| Compound | System | Theory | Remark | Result |
|---|---|---|---|---|
| aqueous cleavage of the Si-O bond of Si(CH3)-O at a corner of the cage Si4O6, whose other corners bear H (a cluster model of a low-k organosilicate) by OH⁻ | 3 additional explicit water molecules, 1 M etchant, associative mechanism | r2SCAN-D4/SMD//B3LYP-D4 | this method missed its lab check; the change with temperature is unreliable | lg(k/s⁻¹) per bond from Eyring theory at 80 °C and c(etchant) = 1 mol/L 4.2 |
| Si–Ge bond cleavage in SiH2(GeH3)-GeH3 (SiGe cluster model) by two HF molecules in aqueous solution | direct mechanism with no adduct intermediate, 3 additional explicit waters, preformed etchant complex at 1 mol/L | ωB97M-V/C-PCM//B3LYP-D4 | this method missed its lab check; the change with temperature is unreliable; ωB97M-V's barriers for Ge and SiGe are far above those from measured etch rates | log10 of the pseudo-first-order Eyring rate constant per bond in s⁻¹ at 80 °C and 1 mol/L preassociated etchant -6.6 |
| the aqueous cleavage of the Si-O bond of SiF3-OSi(OH)3 (a cluster model of SiO2) by water (helped by F⁻) | 3 further explicit waters, etchant at 1 mol/L, associative path | LC-ωPBE-D3(BJ)/SMD//B3LYP-D4 | this method missed its lab check; the change with temperature is unreliable | lg(k/s⁻¹) per bond from Eyring theory at 80 °C and c(etchant) = 1 mol/L 2.0 |
| HF-induced splitting of Si(NH2)3-NHBH2 (SiBN model cluster) at its Si–N bond under aqueous conditions | 3 additional explicit water molecules, 1 M etchant, associative mechanism | LC-ωPBE-D3(BJ)/SMD//B3LYP-D4 | this method missed its lab check; the change with temperature is unreliable; probably overstates the barrier, as another protonated group would leave first; ωB97M-V's Si-N barriers are far below those from measured etch rates | lg(k/s⁻¹) per bond from Eyring theory at 80 °C and c(etchant) = 1 mol/L -1.5 |
| the aqueous oxidation of the Si-Si bond of Si(OH)3-SiH3 (a cluster model of silicon) by H2O2 | 1 further explicit water, etchant at 1 mol/L, multistep oxidation | LC-ωPBE-D3(BJ)/SMD//B3LYP-D4 | this method missed its lab check; the change with temperature is unreliable | lg(k/s⁻¹) per bond from Eyring theory at 80 °C and c(etchant) = 1 mol/L -5.9 |
| the aqueous cleavage of the Sc-N bond of Sc(OH)2(H2O)-NHSc(OH)2(H2O) (a cluster model of ScN) by H3PO4 | 3 further explicit waters, etchant at 1 mol/L, a path on which the metal first binds the new group | r2SCAN-D4/SMD//B3LYP-D4 | this method missed its lab check; the change with temperature is unreliable; rough, as its top isn't a saddle; the metal has fewer neighbors than in many solids, so may react far more easily than its film; the metal may hold too few waters; ωB97M-V's barriers on metals are below measured ones; forms with a further bridge, which can be much lower, were left out | lg(k/s⁻¹) per bond from Eyring theory at 80 °C and c(etchant) = 1 mol/L 5.1; lg(k/s⁻¹) per bond from Eyring theory at 160 °C and c(etchant) = 1 mol/L 6.8 |
| Al-O cleavage by aqueous HO2⁻ (O-O bond preserved) in an Al(OH)2(H2O)-OAl(OH)2(H2O) cluster representing Al2O3 | 3 additional explicit water molecules, 1 M etchant, pathway in which the metal first binds the incoming group | r2SCAN-D4/SMD//B3LYP-D4 | this method missed its lab check; the change with temperature is unreliable; the metal has fewer neighbors than in many solids, so may react far more easily than its film; the metal may hold too few waters; ωB97M-V's barriers on metals are below measured ones; forms with a further bridge, which can be much lower, were left out | lg(k/s⁻¹) per bond from Eyring theory at 80 °C and c(etchant) = 1 mol/L 5.8 |
| HF-induced splitting of Y(OH)F(H2O)-OY(OH)2(H2O) (Y2O3 model cluster) at its Y–O bond under aqueous conditions | 3 additional explicit water molecules, 1 M etchant, pathway in which the metal first binds the incoming group | PBE0-D3(BJ)/SMD//B3LYP-D4 | this method missed its lab check; the change with temperature is unreliable; another path, with a much lower barrier, may be taken instead; the metal has fewer neighbors than in many solids, so may react far more easily than its film; the metal may hold too few waters; ωB97M-V's barriers on metals are below measured ones; forms with a further bridge, which can be much lower, were left out | lg(k/s⁻¹) per bond from Eyring theory at 80 °C and c(etchant) = 1 mol/L 7.3 |
| the aqueous cleavage of the Si-O bond of Si(CH3)3-OSi(OH)3 (a cluster model of a silylated oxide or low-k film) by HCl | 3 further explicit waters, etchant at 1 mol/L, its parts already together, direct path with no adduct | r2SCAN-D4/SMD//B3LYP-D4 | this method missed its lab check; the change with temperature is unreliable | log10 of the pseudo-first-order Eyring rate constant per bond in s⁻¹ at 80 °C and 1 mol/L preassociated etchant -4.5 |
| aqueous cleavage of the Si-O bond of Si(OSiH3)2(SiH3)-OSiH3 (a cluster model of silicon's native oxide) by water (helped by H3PO4) | 3 additional explicit water molecules, 1 M etchant, direct pathway without adduct formation | LC-ωPBE-D3(BJ)/SMD//B3LYP-D4 | this method missed its lab check; the change with temperature is unreliable | lg(k/s⁻¹) per bond from Eyring theory at 80 °C and c(etchant) = 1 mol/L -2.4; lg(k/s⁻¹) per bond from Eyring theory at 160 °C and c(etchant) = 1 mol/L -1.7 |
| H2O2-induced oxidation in water of the Ge–Sn linkage in a Ge(OH)3–SnH3 cluster representing GeSn | 3 more waters included explicitly, 1 mol dm⁻³ etchant, oxidation proceeds stepwise | PBE0-D3(BJ)/SMD//B3LYP-D4 | this method missed its lab check; the change with temperature is unreliable | lg(k/s⁻¹) per bond from Eyring theory at 80 °C and c(etchant) = 1 mol/L -4.5 |
| Ge–Ge bond rupture on OH⁻ attack in aqueous medium (germanium represented by the cluster Ge(GeH3)3–GeH3) | 3 additional explicit water molecules, 1 M etchant, direct pathway without adduct formation | LC-ωPBE-D3(BJ)/SMD//B3LYP-D4 | this method missed its lab check; the change with temperature is unreliable; ωB97M-V's barriers for Ge and SiGe are far above those from measured etch rates | lg(k/s⁻¹) per bond from Eyring theory at 80 °C and c(etchant) = 1 mol/L -8.2 |
| aqueous cleavage of the Si-O bond of Si(CH3)2(CH2OC(O)(C(CH3)(=CH2)))-OCH3 by OH⁻ | 3 additional explicit water molecules, 1 M etchant, associative mechanism | r2SCAN-D4/SMD//B3LYP-D4 | this method missed its lab check; the change with temperature is unreliable | lg(k/s⁻¹) per bond from Eyring theory at 80 °C and c(etchant) = 1 mol/L 3.6 |
| aqueous-phase scission of the Si-C linkage by F⁻ in the SiF3-CH3 cluster representing a low-κ organosilicate dielectric | 1 further explicit water, etchant at 1 mol/L, associative path | PBE0-D3(BJ)/SMD//B3LYP-D4 | this method missed its lab check; the change with temperature is unreliable; with so few waters the separated reactants lie too high, so the etchant seems too reactive | lg(k/s⁻¹) per bond from Eyring theory at 80 °C and c(etchant) = 1 mol/L -6.1 |
| Si–Br bond scission by OH⁻(aq) in the Si(SiH3)3–Br cluster representing a halogen-etched Si surface | 3 additional explicit water molecules, 1 M etchant, direct pathway without adduct formation | ωB97M-V/C-PCM//B3LYP-D4 | this method missed its lab check; the change with temperature is unreliable; rough, as its top isn't a saddle | lg(k/s⁻¹) per bond from Eyring theory at 80 °C and c(etchant) = 1 mol/L 5.3 |
| the aqueous cleavage of the Si-Br bond of Si(SiH3)3-Br (a cluster model of silicon after a halogen's etch) by HF2⁻ | 3 further explicit waters, etchant at 1 mol/L, associative path | LC-ωPBE-D3(BJ)/SMD//B3LYP-D4 | this method missed its lab check; the change with temperature is unreliable; rough, as its top isn't a saddle | lg(k/s⁻¹) per bond from Eyring theory at 80 °C and c(etchant) = 1 mol/L 5.6 |
| Si–N bond cleavage by F⁻ in the silicon nitride cluster model Si(NH2)2(OH)-NHSiH3 in aqueous solution | 3 additional explicit water molecules, 1 M etchant, associative mechanism | PBE0-D3(BJ)/SMD//B3LYP-D4 | this method missed its lab check; the change with temperature is unreliable; ωB97M-V's Si-N barriers are far below those from measured etch rates | lg(k/s⁻¹) per bond from Eyring theory at 80 °C and c(etchant) = 1 mol/L 0.9 |
| aqueous cleavage of the Si-O bond of Si(CH3)(OH)2-OSiH3 (a cluster model of a low-k organosilicate) by water (helped by F⁻) | 3 additional explicit water molecules, 1 M etchant, associative mechanism | ωB97M-V/C-PCM//B3LYP-D4 | this method missed its lab check; the change with temperature is unreliable; a lower path may exist | lg(k/s⁻¹) per bond from Eyring theory at 80 °C and c(etchant) = 1 mol/L -2.6 |
| reaction of H3O⁺(aq) with the SiCN model cluster Si(OH)3-NHCH3 that hydrolyzes the Si–N bond | 3 additional explicit water molecules, 1 M etchant, associative mechanism | ωB97M-V/C-PCM//B3LYP-D4 | this method missed its lab check; the change with temperature is unreliable; ωB97M-V's Si-N barriers are far below those from measured etch rates | lg(k/s⁻¹) per bond from Eyring theory at 80 °C and c(etchant) = 1 mol/L 6.8; lg(k/s⁻¹) per bond from Eyring theory at 160 °C and c(etchant) = 1 mol/L 8.0 |
| the aqueous cleavage of the Si-O bond of SiF3-OSiH3 (a cluster model of SiO2) by HO2⁻ (keeping its O-O bond) | 3 further explicit waters, etchant at 1 mol/L, associative path | DLPNO-CCSD(T)/CBS//B3LYP-D4 plus ωB97M-V/SMD solvation | this method missed its lab check; the change with temperature is unreliable | lg(k/s⁻¹) per bond from Eyring theory at 80 °C and c(etchant) = 1 mol/L 1.5 |
| HF-induced splitting of Ga(OH)2(H2O)-PH2 (GaP model cluster) at its Ga–P bond under aqueous conditions | 1 further explicit water, etchant at 1 mol/L, a path on which the metal first binds the new group | DLPNO-CCSD(T)/CBS//B3LYP-D4 plus ωB97M-V/SMD solvation | this method missed its lab check; the change with temperature is unreliable; the metal has fewer neighbors than in many solids, so may react far more easily than its film; the metal may hold too few waters; ωB97M-V's barriers on metals are below measured ones | lg(k/s⁻¹) per bond from Eyring theory at 80 °C and c(etchant) = 1 mol/L 2.2 |
| HF-induced splitting of Ge(SiH3)(OH)2-SiH3 (SiGe model cluster) at its Ge–Si bond under aqueous conditions | 3 additional explicit water molecules, 1 M etchant, associative mechanism | ωB97M-V/C-PCM//B3LYP-D4 | this method missed its lab check; the change with temperature is unreliable; ωB97M-V's barriers for Ge and SiGe are far above those from measured etch rates | lg(k/s⁻¹) per bond from Eyring theory at 80 °C and c(etchant) = 1 mol/L -11.4 |
| Si–Ge oxidation reaction between HO2⁻ and the Si(GeH3)F2–GeH3 molecular cluster model of SiGe in aqueous solution | 3 more waters included explicitly, 1 mol dm⁻³ etchant, oxidation proceeds stepwise | ωB97M-V/C-PCM//B3LYP-D4 | this method missed its lab check; the change with temperature is unreliable; another path, with a much lower barrier, may be taken instead; ωB97M-V's barriers for Ge and SiGe are far above those from measured etch rates | lg(k/s⁻¹) per bond from Eyring theory at 80 °C and c(etchant) = 1 mol/L 7.5 |
| the aqueous cleavage of the Ti-O bond of Ti(OH)3-OSi(OH)3 (a cluster model of a silicate of Ti) by HF | 3 further explicit waters, etchant at 1 mol/L, a path on which the metal first binds the new group | LC-ωPBE-D3(BJ)/SMD//B3LYP-D4 | this method missed its lab check; the change with temperature is unreliable; the metal has fewer neighbors than in many solids, so may react far more easily than its film; the metal may hold too few waters; ωB97M-V's barriers on metals are below measured ones; forms with a further bridge, which can be much lower, were left out | lg(k/s⁻¹) per bond from Eyring theory at 80 °C and c(etchant) = 1 mol/L 7.9 |
| aqueous cleavage of the Si-O bond of Si(CH2Cl)(OH)2-OSiH3 (a cluster model of a low-k film or a silane's monolayer) by water (helped by H3PO4) | 3 additional explicit water molecules, 1 M etchant, associative mechanism | LC-ωPBE-D3(BJ)/SMD//B3LYP-D4 | this method missed its lab check; the change with temperature is unreliable | lg(k/s⁻¹) per bond from Eyring theory at 80 °C and c(etchant) = 1 mol/L -2.2; lg(k/s⁻¹) per bond from Eyring theory at 160 °C and c(etchant) = 1 mol/L -1.6 |
| Hf–O bond rupture upon HF2⁻ attack on the Hf-silicate model compound Hf(OH)3-OSi(OH)3 in aqueous media | 3 additional explicit water molecules, 1 M etchant, pathway in which the metal first binds the incoming group | PBE0-D3(BJ)/SMD//B3LYP-D4 | this method missed its lab check; the change with temperature is unreliable; rough, as its top isn't a saddle; the metal has fewer neighbors than in many solids, so may react far more easily than its film; the metal may hold too few waters; ωB97M-V's barriers on metals are below measured ones; forms with a further bridge, which can be much lower, were left out | lg(k/s⁻¹) per bond from Eyring theory at 80 °C and c(etchant) = 1 mol/L 4.9 |
| reaction of H3O⁺(aq) with the WO3 model cluster WO2(OH)-OWO2OH that hydrolyzes the W–O bond | 3 additional explicit water molecules, 1 M etchant, hydrolysis | r2SCAN-D4/SMD//B3LYP-D4 | this method missed its lab check; the change with temperature is unreliable; probably too high, as the hydronium must stay beside the bond; the metal has fewer neighbors than in many solids, so may react far more easily than its film; the metal may hold too few waters; ωB97M-V's barriers on metals are below measured ones; forms with a further bridge, which can be much lower, were left out | lg(k/s⁻¹) per bond from Eyring theory at 80 °C and c(etchant) = 1 mol/L 4.3; lg(k/s⁻¹) per bond from Eyring theory at 160 °C and c(etchant) = 1 mol/L 3.7 |
| breaking of the silicon-silicon bond in Si(SiH3)2(OH)-SiH3 (a molecular model of silicon) by the OH⁻ ion in water | 3 additional explicit water molecules, 1 M etchant, associative mechanism | r2SCAN-D4/SMD//B3LYP-D4 | this method missed its lab check; the change with temperature is unreliable | lg(k/s⁻¹) per bond from Eyring theory at 80 °C and c(etchant) = 1 mol/L 4.7 |
| water attack on cluster-modeled SiGe (Si(OH)3-GeH3) with Si-Ge bond rupture in aqueous solution | model with 3 extra explicit waters, reacting associatively in pure water | ωB97M-V/C-PCM//B3LYP-D4 | this method missed its lab check; the change with temperature is unreliable; ωB97M-V's barriers for Ge and SiGe are far above those from measured etch rates | log10 of the Eyring rate constant per bond (s⁻¹) in pure water at 80 °C -1.1; log10 of the Eyring rate constant per bond (s⁻¹) in pure water at 160 °C -0.2 |
| aqueous cleavage of the Si-H bond of Si(OH)-H on an edge of a ten-atom cage cut from silicon and capped with H, as on a (100) face (a cluster model of silicon) by HF | 3 additional explicit water molecules, 1 M etchant, associative mechanism | PBE0-D3(BJ)/SMD//B3LYP-D4 | this method missed its lab check; the change with temperature is unreliable | lg(k/s⁻¹) per bond from Eyring theory at 80 °C and c(etchant) = 1 mol/L 2.5 |
| Si–O bond cleavage in Si(OSiH3)(OH)2-OSiH3 (a cluster model of SiO2) by H2O2 in aqueous solution with the reagent's O–O bond left intact | 3 additional explicit water molecules, 1 M etchant, associative mechanism | PBE0-D3(BJ)/SMD//B3LYP-D4 | this method missed its lab check; the change with temperature is unreliable | lg(k/s⁻¹) per bond from Eyring theory at 80 °C and c(etchant) = 1 mol/L -1.6 |
| aqueous cleavage of the Ti-N bond of Ti(NH2)3-NHTi(NH2)3 (a cluster model of a nitrogen-rich nitride of Ti) by OH⁻ | 3 additional explicit water molecules, 1 M etchant, hydrolysis | PBE0-D3(BJ)/SMD//B3LYP-D4 | this method missed its lab check; the change with temperature is unreliable; the metal has fewer neighbors than in many solids, so may react far more easily than its film; the metal may hold too few waters; ωB97M-V's barriers on metals are below measured ones; forms with a further bridge, which can be much lower, were left out | lg(k/s⁻¹) per bond from Eyring theory at 80 °C and c(etchant) = 1 mol/L 9.0 |